With TPSS, we obtain for Mo_V in tetragonal VSiSb (space group P4/nmm) (1/8 substitution) (remark: doubtful: it includes the strain energy of another functional's geometry) a ΔE_sub of 0.31 eV.
Calculations on Ga_Si in anticotunnite Mg2Si (1/16 substitution) with r2SCAN+SOC (remark: doubtful: it includes the strain energy of another functional's geometry) yield a ΔE_sub of 0.20 eV.
With PET-OMat-S (machine-learned potential), we obtain for Se_S in trigonal La3Bi2S (space group P-3m1) (1/4 substitution) a ΔE_sub of 0.16 eV.
Calculations on W substituting for Ti in Ti6PdSn (space group Pm-3) (1 in 24) with SG4 (remark: doubtful: it includes the strain energy of another functional's geometry) yield a ΔE_sub of 0.41 eV.